crystal	symmetry	method	remark	result
ordered K1.5Na1.5H2F	Cm, no. 8	DFT (PBEsol)	-	bulk modulus B 20 GPa
InVO3	R-3, no. 148	HSE06 hybrid DFT	without LO-TO splitting	ω_max(Γ) 663 cm⁻¹